With r²SCAN, we obtain for a neutral iridium vacancy (VIr) in CaInIrO₆ (P3̄1c, No. 163) (Ir-rich) a formation energy of 4.9 eV.